Calculated properties

r2SCAN predicts that Hf₃Zr₃ZnSb₂ [P6̄2m, #189] has an Im ε_inter at ħω = 3 eV of 13 and an Im ε_inter at ħω = 5 eV of 8.6.
r2SCAN gives AcC₂ [I4/mmm, #139] an Im ε_inter at ħω = 3 eV of 0.19 and an Im ε_inter at ħω = 5 eV of 1.4.
r2SCAN predicts that MoCrB [Pnma] has an Im ε_inter at ħω = 0.5 eV of 117, an Im ε_inter at ħω = 0.75 eV of 64, an Im ε_inter at ħω = 1 eV of 47, an Im ε_inter at ħω = 1.25 eV of 33, an Im ε_inter at ħω = 1.5 eV of 27 and an Im ε_inter at ħω = 2 eV of 24.
r2SCAN predicts that Y₂Rh₂Ga [C2/c, #15] has an Im ε_inter at ħω = 0.5 eV of 79, an Im ε_inter at ħω = 0.75 eV of 49, an Im ε_inter at ħω = 1 eV of 40, an Im ε_inter at ħω = 1.25 eV of 29, an Im ε_inter at ħω = 1.5 eV of 24 and an Im ε_inter at ħω = 2 eV of 17.
r2SCAN gives Sc₃Mg₂Ag₄ [P3̄m1, #164] an Im ε_inter at ħω = 0.5 eV of 111, an Im ε_inter at ħω = 0.75 eV of 54, an Im ε_inter at ħω = 1 eV of 32, an Im ε_inter at ħω = 1.25 eV of 21, an Im ε_inter at ħω = 1.5 eV of 15 and an Im ε_inter at ħω = 2 eV of 11.
r2SCAN predicts that Zr₄InGaN₂ [P6̄m2, #187] has an Im ε_inter at ħω = 3 eV of 13 and an Im ε_inter at ħω = 5 eV of 7.8.
r2SCAN gives PuIr3B2 [P6/mmm] an Im ε_inter at ħω = 3 eV of 17 and an Im ε_inter at ħω = 5 eV of 11.
r2SCAN predicts that Ti₂Pd₃Ag [P4mm, #99] has an Im ε_inter at ħω = 3 eV of 21 and an Im ε_inter at ħω = 5 eV of 7.8.
r2SCAN predicts that PuRu₃B₂ [P6/mmm, #191] has an Im ε_inter at ħω = 3 eV of 14 and an Im ε_inter at ħω = 5 eV of 9.4.
r2SCAN gives Ba2Au7Ga2 [C2/m] an Im ε_inter at ħω = 0.5 eV of 49, an Im ε_inter at ħω = 0.75 eV of 38, an Im ε_inter at ħω = 1 eV of 30, an Im ε_inter at ħω = 1.25 eV of 24, an Im ε_inter at ħω = 1.5 eV of 20 and an Im ε_inter at ħω = 2 eV of 16.
r²SCAN+rVV10 gives BaPtBi [P6̄m2, #187] an Im ε_inter at ħω = 3 eV of 6.1 and an Im ε_inter at ħω = 5 eV of 5.7.
r²SCAN+rVV10 predicts that Cs2CaInSb2 [Ibam] has an Im ε_inter at ħω = 3 eV of 7.4 and an Im ε_inter at ħω = 5 eV of 4.0.
r2SCAN gives ScMgCu4In2 [P4/mmm] an Im ε_inter at ħω = 3 eV of 14 and an Im ε_inter at ħω = 5 eV of 7.1.
r2SCAN predicts that HfTiN₂ [I4₁/amd, #141] has an Im ε_inter at ħω = 3 eV of 3.0 and an Im ε_inter at ħω = 5 eV of 4.8.
r2SCAN gives Sc₂Rh₂Zn [C2/c, #15] an Im ε_inter at ħω = 0.5 eV of 58, an Im ε_inter at ħω = 0.75 eV of 41, an Im ε_inter at ħω = 1 eV of 32, an Im ε_inter at ħω = 1.25 eV of 26, an Im ε_inter at ħω = 1.5 eV of 21 and an Im ε_inter at ħω = 2 eV of 19.
r2SCAN gives Ni₄Rh [I4/m, #87] an Im ε_inter at ħω = 0.5 eV of 96, an Im ε_inter at ħω = 0.75 eV of 57, an Im ε_inter at ħω = 1 eV of 54, an Im ε_inter at ħω = 1.25 eV of 45, an Im ε_inter at ħω = 1.5 eV of 38 and an Im ε_inter at ħω = 2 eV of 26.
r2SCAN predicts that Ba₂Ca₆Rh [Fm3̄m, #225] has an Im ε_inter at ħω = 3 eV of 4.0 and an Im ε_inter at ħω = 5 eV of 2.8.
r2SCAN predicts that Sr4AuN [I41/a] has an Im ε_inter at ħω = 0.5 eV of 33, an Im ε_inter at ħω = 0.75 eV of 29, an Im ε_inter at ħω = 1 eV of 23, an Im ε_inter at ħω = 1.25 eV of 8.6, an Im ε_inter at ħω = 1.5 eV of 7.1 and an Im ε_inter at ħω = 2 eV of 5.7.
r2SCAN predicts that PdSe [R3m] has an Im ε_inter at ħω = 0.5 eV of 61, an Im ε_inter at ħω = 0.75 eV of 33, an Im ε_inter at ħω = 1 eV of 34, an Im ε_inter at ħω = 1.25 eV of 30, an Im ε_inter at ħω = 1.5 eV of 25 and an Im ε_inter at ħω = 2 eV of 17.
r2SCAN predicts that Cu₃Si (tricopper silicide) [Pm3̄m, #221] has an Im ε_inter at ħω = 3 eV of 6.3 and an Im ε_inter at ħω = 5 eV of 8.2.
r2SCAN predicts that Hf₃In₄ [P4/mbm, #127] has an Im ε_inter at ħω = 3 eV of 17 and an Im ε_inter at ħω = 5 eV of 9.4.
r2SCAN predicts that Mg₂Cu₄Au₃ [C2/m, #12] has an Im ε_inter at ħω = 3 eV of 7.7 and an Im ε_inter at ħω = 5 eV of 4.1.
r2SCAN predicts that Ir₂MoAl [P4/mmm, #123] has an Im ε_inter at ħω = 3 eV of 20 and an Im ε_inter at ħω = 5 eV of 10.
r²SCAN+rVV10 gives LiAgBr₃ [Cc, #9] an Im ε_inter at ħω = 0.5 eV of 18, an Im ε_inter at ħω = 0.75 eV of 7.9, an Im ε_inter at ħω = 1 eV of 5.5, an Im ε_inter at ħω = 1.25 eV of 4.8, an Im ε_inter at ħω = 1.5 eV of 4.7 and an Im ε_inter at ħω = 2 eV of 3.3.